Calculated properties

| compound | case | method | remark | first moment of the majority-spin Mn d-derived conduction-band level, measured from the VBM [eV] | minimum energy of the spin-majority Mn d level in the CB, measured from the valence band maximum [eV] | E_top(majority-spin Mn d, CB) − E_VBM [eV] | occupation of the Mn d level in the conduction band in the majority-spin channel [%] | manganese share of the majority-spin Mn d band in the conduction band [%] |
|---|---|---|---|---|---|---|---|---|
| SnO2 (P42/mnm) with Mn on 4.17% of the Sn sites (1.1×10²¹ cm⁻³) | periodic array of neutral dopants, at the undoped r2SCAN lattice, no spin-orbit coupling | r2SCAN | not checked against measurements | 2.21 | 2.14 | 2.26 | 0.0 | 57 |
| Mn-substituted InGaZnO4 (R3m, 11.1% of the Ga sublattice, 1.4×10²¹ cm⁻³) | Ga/Zn layer-ordered crystal, periodic neutral dopants, pristine r2SCAN cell, no SOC | HSE06 on r2SCAN geometries | not checked against measurements | 3.80 | 3.73 | 3.88 | 0.0 | 53 |